Q: What does r²SCAN give for the 24 Zn atoms in amorphous In-Ga-Zn-O (In:Ga:Zn = 5:1:3) (no defects, quench #2) (remark: such values missed their lab check; a learned potential made the glass)?
A: The mean size of the quadrupole coupling C_Q of ⁶⁷Zn (over all) is 21.2 MHz, the mean size of the quadrupole coupling C_Q of ⁶⁷Zn (over the 17 bonded to 4 O) is 23.9 MHz and the mean size of the quadrupole coupling C_Q of ⁶⁷Zn (over the 7 bonded to 5 O) is 14.8 MHz.

Task: estimate the HSE06 on r²SCAN geometries result for the 24 Zn atoms in amorphous In-Zn oxide (In:Zn = 2:1) (defect-free, quenched sample 2) (remark: such values missed their lab check; a learned potential made the glass).
Answer: mean size of the quadrupole coupling C_Q of ⁶⁷Zn (over all) 20.1 MHz, mean size of the quadrupole coupling C_Q of ⁶⁷Zn (over the 21 bonded to 4 O) 21.6 MHz and mean size of the quadrupole coupling C_Q of ⁶⁷Zn (over the 3 bonded to 5 O) 10.2 MHz

Q: What does r²SCAN with semicore states give for the 24 Zn atoms in amorphous In-Ga-Zn-O (In:Ga:Zn = 1:3:2) (no defects, quench #4) (remark: such values missed their lab check; a learned potential made the glass)?
A: The mean size of the quadrupole coupling C_Q of ⁶⁷Zn (over all) is 20.5 MHz, the mean size of the quadrupole coupling C_Q of ⁶⁷Zn (over the 20 bonded to 4 O) is 20.7 MHz and the mean size of the quadrupole coupling C_Q of ⁶⁷Zn (over the 4 bonded to 5 O) is 19.1 MHz.

Q: What does r²SCAN give for the 28 Zn atoms in amorphous In-Ga-Zn oxide (In:Ga:Zn = 2:1:2) (defect-free, quenched sample 2) (remark: such values missed their lab check; a learned potential made the glass)?
A: The mean size of the quadrupole coupling C_Q of ⁶⁷Zn (over all) is 21.5 MHz, the mean size of the quadrupole coupling C_Q of ⁶⁷Zn (over the 22 bonded to 4 O) is 22.9 MHz and the mean size of the quadrupole coupling C_Q of ⁶⁷Zn (over the 6 bonded to 5 O) is 16.0 MHz.

Q: What does LAK on r²SCAN geometries give for the 24 Zn atoms in amorphous InGaZnO4 of low density (5.24 g/cm³) (defect-free, quenched sample 1) (remark: such values missed their lab check; a learned potential made the glass)?
A: The mean size of the quadrupole coupling C_Q of ⁶⁷Zn (over all) is 26.6 MHz, the mean size of the quadrupole coupling C_Q of ⁶⁷Zn (over the 3 bonded to 3 O) is 50.5 MHz and the mean size of the quadrupole coupling C_Q of ⁶⁷Zn (over the 19 bonded to 4 O) is 23.5 MHz.

Task: estimate the r²SCAN with semicore states result for the 36 Zn atoms in amorphous In-Ga-Zn oxide (In:Ga:Zn = 1:1:2) (defect-free, quenched sample 2) (remark: such values missed their lab check; a learned potential made the glass).
Answer: mean size of the quadrupole coupling C_Q of ⁶⁷Zn (over all) 24.5 MHz, mean size of the quadrupole coupling C_Q of ⁶⁷Zn (over the 29 bonded to 4 O) 24.3 MHz and mean size of the quadrupole coupling C_Q of ⁶⁷Zn (over the 5 bonded to 5 O) 17.3 MHz

Task: estimate the r²SCAN with semicore states result for the 12 Zn atoms in amorphous In-Ga-Zn-O (In:Ga:Zn = 2:3:1) (no defects, quench #2) (remark: such values missed their lab check; a learned potential made the glass).
Answer: mean size of the quadrupole coupling C_Q of ⁶⁷Zn (over all) 22.4 MHz, mean size of the quadrupole coupling C_Q of ⁶⁷Zn (over the 9 bonded to 4 O) 21.0 MHz and mean size of the quadrupole coupling C_Q of ⁶⁷Zn (over the 3 bonded to 5 O) 26.5 MHz

Q: What does r²SCAN with semicore states give for the 36 Zn atoms in amorphous In-Ga-Zn-O (In:Ga:Zn = 2:1:3) (no defects, quench #1) (remark: such values missed their lab check; a learned potential made the glass)?
A: The mean size of the quadrupole coupling C_Q of ⁶⁷Zn (over all) is 24.1 MHz, the mean size of the quadrupole coupling C_Q of ⁶⁷Zn (over the 30 bonded to 4 O) is 22.4 MHz and the mean size of the quadrupole coupling C_Q of ⁶⁷Zn (over the 4 bonded to 5 O) is 22.7 MHz.

Q: What does HSE06 on r²SCAN geometries give for the 12 Zn atoms in amorphous In-Ga-Zn oxide (In:Ga:Zn = 4:1:1) (defect-free, quenched sample 2) (remark: such values missed their lab check; a learned potential made the glass)?
A: The mean size of the quadrupole coupling C_Q of ⁶⁷Zn (over all) is 30.9 MHz, the mean size of the quadrupole coupling C_Q of ⁶⁷Zn (over the 6 bonded to 4 O) is 28.5 MHz and the mean size of the quadrupole coupling C_Q of ⁶⁷Zn (over the 3 bonded to 5 O) is 25.7 MHz.

Q: What does r²SCAN give for the 14 Zn atoms in amorphous In-Ga-Zn-O (In:Ga:Zn = 2:2:1) (no defects, quench #3) (remark: such values missed their lab check; a learned potential made the glass)?
A: The mean size of the quadrupole coupling C_Q of ⁶⁷Zn (over all) is 24.6 MHz, the mean size of the quadrupole coupling C_Q of ⁶⁷Zn (over the 8 bonded to 4 O) is 22.1 MHz and the mean size of the quadrupole coupling C_Q of ⁶⁷Zn (over the 3 bonded to 5 O) is 18.7 MHz.

Q: What does r²SCAN with semicore states give for the 18 Zn atoms in amorphous In-Ga-Zn oxide (In:Ga:Zn = 2:1:1) (defect-free, quenched sample 6) (remark: such values missed their lab check; a learned potential made the glass)?
A: The mean size of the quadrupole coupling C_Q of ⁶⁷Zn (over all) is 25.5 MHz, the mean size of the quadrupole coupling C_Q of ⁶⁷Zn (over the 13 bonded to 4 O) is 26.8 MHz and the mean size of the quadrupole coupling C_Q of ⁶⁷Zn (over the 4 bonded to 5 O) is 13.8 MHz.

Task: estimate the r²SCAN with semicore states result for the 36 Zn atoms in amorphous indium-zinc oxide (1:1 In:Zn) (no defects, quench #3) (remark: such values missed their lab check; a learned potential made the glass).
Answer: mean size of the quadrupole coupling C_Q of ⁶⁷Zn (over all) 19.6 MHz, mean size of the quadrupole coupling C_Q of ⁶⁷Zn (over the 26 bonded to 4 O) 21.0 MHz and mean size of the quadrupole coupling C_Q of ⁶⁷Zn (over the 10 bonded to 5 O) 15.9 MHz